DFT results

h-boron nitride (No. 194), substitutional C impurity at the N site next to a B vacancy defect; PBE0 (remark: C_N–v_B(+2) can rearrange into a lower defect; C_N–v_B(+1) can rearrange into a lower defect; C_N–v_B can rearrange into a lower defect); (2+/+) defect level above the top of the valence band: 2.59 eV
Sr2GaSbO6 (No. 87), substitutional F impurity at the O site, atomic position 4e: 0, 0, 0.25; r²SCAN with HSE06 band edges; (+/0) defect level above the top of the valence band: 3.22 eV; (+/0) defect level below the bottom of the conduction band: 0.01 eV
m-hafnium(IV) oxide, oxygen divacancy; hybrid DFT (HSE06); (2−/3−) defect level above the top of the valence band: 5.61 eV; (2−/3−) defect level below the bottom of the conduction band: 0.08 eV
AgZnVO4 (I-4), Al on Zn's site; DD-RSH-CAM (remark: further charges may be stable); (+/0) defect level above the top of the valence band: 3.54 eV; (+/0) defect level below the bottom of the conduction band: 2.07 eV
wurtzite-stannite Cu2HgGeS4 (No. 31), antisite Cu on the Ge sublattice; hybrid DFT (HSE06) (remark: further charges may be stable); (−/2−) defect level above the top of the valence band: 0.76 eV; (−/2−) defect level below the bottom of the conduction band: 0.42 eV
ordered Cd0.75Zn0.25Te (No. 121), antisite Te on the Cd sublattice, 4d site at (0, 0.5, 0.25); r²SCAN+rVV10 with HSE06 band edges; (−/2−) defect level above the top of the valence band: 1.50 eV; (−/2−) defect level below the bottom of the conduction band: 0.21 eV
rutile tin(IV) oxide, substitutional N impurity at the O site; r²SCAN with HSE06 band edges (remark: further charges may be stable); (0/−) defect level above the top of the valence band: 2.57 eV; (0/−) defect level below the bottom of the conduction band: 0.27 eV
orthorhombic perovskite strontium hafnium oxide (No. 62), substitutional N impurity at the O site, 8d site (0.22, 0.54, 0.72); hybrid DFT (HSE06) (remark: further charges may be stable); (3+/2+) defect level above the top of the valence band: 1.28 eV; (3+/2+) defect level below the bottom of the conduction band: 4.58 eV; (2+/0) defect level above the top of the valence band: 1.87 eV; (2+/0) defect level below the bottom of the conduction band: 3.99 eV; (0/−) defect level above the top of the valence band: 2.20 eV; (0/−) defect level below the bottom of the conduction band: 3.66 eV
LaSi2P6 (No. 36), substitutional S impurity at the P site, site multiplicity 8, Wyckoff letter b, coordinates 0.21, 0.12, 0.04; DD-RSH-CAM (remark: further charges may be stable); (+/−) defect level above the top of the valence band: 1.28 eV; (+/−) defect level below the bottom of the conduction band: 0.15 eV
silver tetrafluoroaurate (No. 140), antisite Au on the Ag sublattice; hybrid DFT (HSE06) (remark: further charges may be stable); (+/0) defect level above the top of the valence band: 0.03 eV; (+/0) defect level below the bottom of the conduction band: 2.63 eV
wurtzstannite copper zinc silicon selenide, H interstitial; hybrid DFT (HSE06); (+/−) defect level above the top of the valence band: 0.73 eV; (+/−) defect level below the bottom of the conduction band: 1.02 eV
BaIn2Se4 (Fddd), Ba on In's site, site 32h at 0.09 0.3 0.25; r²SCAN+rVV10 with HSE06 band edges (remark: further charges may be stable); (0/−) defect level above the top of the valence band: 1.03 eV; (0/−) defect level below the bottom of the conduction band: 1.64 eV
ordered Mg0.8Zn0.2Se (No. 160), Zn vacancy defect; r²SCAN+rVV10 with HSE06 band edges (remark: further charges may be stable); (−/2−) defect level above the top of the valence band: 1.84 eV; (−/2−) defect level below the bottom of the conduction band: 1.21 eV
strontium aluminum niobate (No. 225), antisite Nb on the Al sublattice; hybrid DFT (HSE06); (2+/+) defect level above the top of the valence band: 3.59 eV; (2+/+) defect level below the bottom of the conduction band: 0.92 eV; (+/0) defect level above the top of the valence band: 3.86 eV; (+/0) defect level below the bottom of the conduction band: 0.66 eV; (0/−) defect level above the top of the valence band: 3.97 eV; (0/−) defect level below the bottom of the conduction band: 0.54 eV
zirconium tungstate (No. 198), substitutional Al impurity at the Zr site; hybrid DFT (HSE06) (remark: further charges may be stable); (0/−) defect level above the top of the valence band: 1.32 eV; (0/−) defect level below the bottom of the conduction band: 3.86 eV
2H-barium nickel trioxide (No. 194), antisite Ba on the Ni sublattice; r²SCAN with HSE06 band edges (remark: further charges may be stable); (+/0) defect level above the top of the valence band: 1.82 eV; (+/0) defect level below the bottom of the conduction band: 1.43 eV; (0/−) defect level above the top of the valence band: 1.96 eV; (0/−) defect level below the bottom of the conduction band: 1.29 eV
Sr2PO3N (Pnma), Li on Sr's site, site 4c at 0.16 0.25 0.58; r²SCAN with HSE06 band edges (remark: further charges may be stable); (0/−) defect level above the top of the valence band: 1.27 eV; (0/−) defect level below the bottom of the conduction band: 3.98 eV
Ca2PtSnO6 (P21/c), Pt on Ca's site; DD-RSH-CAM (remark: further charges may be stable); (2+/+) defect level above the top of the valence band: 1.35 eV; (2+/+) defect level below the bottom of the conduction band: 2.35 eV; (+/0) defect level above the top of the valence band: 1.98 eV; (+/0) defect level below the bottom of the conduction band: 1.72 eV
Cu2CdGeTe2Se2 (No. 5), substitutional vanadium impurity at the Cu site; r²SCAN+rVV10 with HSE06 band edges (remark: further charges may be stable); (2+/+) defect level above the top of the valence band: 0.21 eV; (2+/+) defect level below the bottom of the conduction band: 0.58 eV
trilithium niobate (No. 13), substitutional C impurity at the O site, on the 4g position, fractional coordinates 0.27, 0.39, 0.5; hybrid DFT (HSE06) (remark: further charges may be stable); (4+/2−) defect level above the top of the valence band: 3.11 eV; (4+/2−) defect level below the bottom of the conduction band: 2.37 eV
AgBiCr2O8 (No. 82), Ag vacancy defect; r²SCAN with HSE06 band edges (remark: further charges may be stable; By its imaginary polar vibration the perfect crystal would distort at 0 K, and these numbers are for the undistorted form); (+/−) defect level above the top of the valence band: 0.52 eV; (+/−) defect level below the bottom of the conduction band: 2.02 eV
ZrGe2O6 (No. 15), substitutional Cl impurity at the O site, 8f lattice site located at 0.13, 0.49, 0.95; hybrid DFT (HSE06); (+/−) defect level above the top of the valence band: 4.13 eV; (+/−) defect level below the bottom of the conduction band: 1.92 eV
manganese tetraphosphide (No. 9), substitutional N impurity at the P site, 4a site at (0.29, 0.06, 0.52); r²SCAN with HSE06 band edges; (0/−) defect level above the top of the valence band: 1.22 eV; (0/−) defect level below the bottom of the conduction band: 0.50 eV
BaAgSF (No. 129), substitutional O impurity at the F site; r²SCAN with HSE06 band edges (remark: further charges may be stable); (0/−) defect level above the top of the valence band: 0.27 eV; (0/−) defect level below the bottom of the conduction band: 2.25 eV